hybrid DFT (HSE06) run on HfO₂ (space group Pca2₁), Al-N pair (Al_Hf–N_O), charge +3, spin 1/2, on the O site with 3 Hf at a mean 2.10 Å, about C1 symmetry, nucleus: Hf with 7 O at 2.06 to 2.29 Å, 3.08 Å from the atom with the most spin (remark: the electron may be partly the host's own; the isotropic part lacks core polarization) finished: ¹⁷⁷Hf principal hyperfine coupling constant (smallest in magnitude) = 17.5 MHz, ¹⁷⁷Hf principal hyperfine coupling constant (middle by magnitude) = 17.7 MHz, hafnium-177 hyperfine interaction tensor eigenvalue farthest from zero = 26.1 MHz